First-principles data

ScCd$_2$SbO$_6$ (R3, #146) by DFT-HSE06 => atomic volume 12.7 A^3/atom
BaAl4 (I4/mmm) by DFT-r2SCAN => atomic volume 23.6 A^3/atom
Sn3Se2Br2 (C2/m) by r2SCAN+rVV10 => atomic volume 31.0 A^3/atom
platinum cadmium arsenide Pt$_5$CdAs (P4/mmm, #123) by r2SCAN+rVV10 => atomic volume 16.2 A^3/atom